formula & space group & case & functional & remark & spin polarization near the Fermi level [%] \\
\hline
(001)-oriented Cu$_8$Cr surface & I4/mmm & 3.6-Å-thick slab & HSE06 & doubtful & -39.45 \\